[r2SCAN] monoclinic Au1 O12 S4 Zn15 (space group Cm): density = 5.68 g/cc, formation energy with respect to competing phases = 144 meV/atom, cohesive energy E_c = 3.49 eV per atom
[DD-RSH-CAM with spin-orbit coupling] orthorhombic Al1 Cd1 S1 Sb1 (space group Pca21): calculated difference between the lowest direct and fundamental band gaps (E_dir − E_g) in DD-RSH-CAM = 0.00 eV